1. dehydrated a-SiO2 (1.4 free OH nm⁻², strained and exposed Si), reaction [C6H5N]H* + MoCl5 → [C6H5N]MoCl4* + HCl at a full inhibitor layer of aniline (bound by aniline → C6H6N* + H*; 1.4 per nm²), supercell area of 1.45 nm²: r2SCAN+rVV10 (remark: not checked against measurements; one patch of a glass that a learned potential made; the slab has a lower form) transition-state energy (relative to the separated reactants) 0.65 eV, activation barrier (from the adsorbed state) 1.80 eV, reaction energy (from the separated reactants to the adsorbed products) -0.39 eV, reaction energy (from the separated reactants to the separated products) 0.02 eV
2. OH-terminated amorphous HfO2 (6.7 OH nm⁻²), reaction TiCl4 → TiCl3* + Cl*, supercell area of 1.19 nm²: rev-vdW-DF2//r2SCAN+rVV10 (remark: r2SCAN+rVV10 missed its lab check on barriers; a lower path may exist; a proton moves first, over the path's highest saddle; one patch of a glass that a learned potential made; other bonds change too) transition-state energy (relative to the separated reactants, after a proton's move) -1.17 eV
3. amorphous Al2O3 with 7.2 OH per nm², reaction [C6H6N]* + Mo(MeCp)(CO)2(NO) → [C6H6N]Mo(MeCp)(CO)(NO)* + CO (Mo(MeCp)(CO)2(NO) = dicarbonyl(methylcyclopentadienyl)(nitrosyl)molybdenum) at a full inhibitor layer of aniline (bound by aniline + OH* → C6H6N* + H2O; 4.5 per nm²), less one molecule per cell,, 1.11 nm² cell: ωB97M-V//r2SCAN+rVV10 (remark: not checked against measurements; an unconfirmed saddle; one patch of a glass that a learned potential made; the slab has a lower form) transition-state energy (relative to the separated reactants) 1.09 eV, activation barrier (from the adsorbed state) 1.81 eV
4. amorphous Si3N4 film surface with NH2 and NH site densities of 4.3 and 4.3 nm⁻², respectively, reaction Ru(tmm)(CO)3 → Ru(tmm)(CO)2* + CO (Ru(tmm)(CO)3 = tricarbonyl(trimethylenemethane)ruthenium) at a full inhibitor layer of benzotriazole (bound by benzotriazole + NH2* → C6H4N3* + NH3; 3.4 per nm²), less one molecule per cell,, supercell area of 1.16 nm²: rev-vdW-DF2//r2SCAN+rVV10 (remark: not checked against measurements; an unconfirmed saddle; its edge-sharing tetrahedra may be unusually reactive; one patch of a glass that a learned potential made; the slab has a lower form) transition-state energy (relative to the separated reactants) 1.33 eV, activation barrier (from the adsorbed state) 1.94 eV, shift of the transition-state energy by the inhibitor (inhibited less uninhibited surface, each at its best site) 0.34 eV
5. clean Ru(0001) surface, reaction AlMe2(OiPr) → AlMe(OiPr)* + Me* (AlMe2(OiPr) = isopropoxodimethylaluminium) at a full inhibitor layer of aniline (bound by aniline → C6H6N* + ½ H2; 1.9 per nm²), less one molecule per cell,, supercell area of 1.57 nm²: optB88-vdW//r2SCAN+rVV10 (remark: not checked against measurements; from a constrained structure, not a true saddle) transition-state energy (relative to the separated reactants) -2.16 eV
6. monoclinic ZrO2(-111), hydroxylated (4.5 bridging OH per nm²), reaction O-H* + Hf(NEtMe)4 → O-Hf(NEtMe)3* + HNEtMe (Hf(NEtMe)4 = tetrakis(ethylmethylamido)hafnium), supercell area of 1.33 nm²: ωB97M-V//r2SCAN+rVV10 (remark: r2SCAN+rVV10 missed its lab check on barriers) transition-state energy (relative to the separated reactants) -2.29 eV
7. clean W(110) surface, reaction HfCpCl3 → C5H4Cl3Hf* + H* (by C-H scission; HfCpCl3 = trichloro(cyclopentadienyl)hafnium), supercell area of 1.13 nm²: r2SCAN+rVV10 (remark: this method missed its lab check on barriers; a lower path may exist) transition-state energy (relative to the separated reactants) -2.90 eV
8. bare TiN(100) surface, reaction Ru(PhEt)(Et-chd) → Ru(PhEt)* + Et-chd* (Ru(PhEt)(Et-chd) = (1-ethyl-1,4-cyclohexadiene)(ethylbenzene)ruthenium) at a full inhibitor layer of trimethoxy(propyl)silane (bound by Si(nPr)(OMe)3 → SiC5H13O2* + CH3O*; 1.7 per nm²), less one molecule per cell,, supercell area of 1.78 nm²: optB88-vdW//r2SCAN+rVV10 (remark: not checked against measurements; from a constrained structure, not a true saddle; the top may be a constrained point on the way into the layer) transition-state energy (relative to the separated reactants) -0.16 eV, shift of the transition-state energy by the inhibitor (inhibited less uninhibited surface, each at its best site) -0.14 eV